First-principles data

SbTeSe4 (P-1) by r²SCAN+rVV10 → G 5 GPa, Young's modulus of elasticity 14 GPa
Sc5Pt3 (P63/mcm) by r²SCAN+rVV10 → compression modulus 111 GPa